Calculated properties

With DFT (r2SCAN), we obtain for HfCoRh4Zn2 [P4/mmm] an average net Bader charge per Hf atom of 1.74 e, an average net Bader charge per Co atom of 0.49 e, an average net Bader charge per Rh atom of -0.73 e and an average net Bader charge per Zn atom of 0.33 e.

Calculations on rhombohedral Bi2 Ru3 Zr2 [No. 160] with DFT (r2SCAN) yield an average net Bader charge per Zr atom of 1.54 e, an average net Bader charge per Ru atom of -0.97 e and an average net Bader charge per Bi atom of -0.09 e.